Simulation summary

HSE06 (partly with r2SCAN force constants) + T-matrix and Boltzmann transport predicts that Fe on Si's site in β-Si3N4 (P63/m) (charge -1, 5 unpaired electrons, no free-carrier scattering, 1e20 defects/cm³, averaged over directions) (remark: the same calculation in r2SCAN missed its lab check on dopants that give free carriers; the defect's scattering is probably a little low; leaves out scattering by the defect's spin or reorientation; this method makes the pure crystal's conductivity far too high) has an increase in inverse thermal conductivity at room temperature of 5.7 m K/kW.